DFT results

Compound; Space group; Case; Theory; Remark; Result
Al5P2As3; Imm2, orthorhombic; -; AM05; doubtful: it includes the strain energy of another functional's geometry; formation energy -0.45 eV per atom
Sc6As2PSe3; C2/m, monoclinic; [100] axis strained uniaxially by +2.4%; PET-OMat-S (machine-learned potential); without LO-TO splitting; highest Γ-point phonon frequency 294 1/cm
CaGaAlSe2S2; P21; +0.8% biaxial strain in the (010) plane; DFT-r2SCAN; -; V/N 24.8 A^3/atom
GaAl4P5; I-4, tetragonal; (110) plane strained biaxially by +1%, remaining dimensions unchanged; DFT-PBEsol; -; "elastic strain energy 2.541 meV per atom; mean in-plane stress σ∥ (positive = tensile) 1.956 GPa"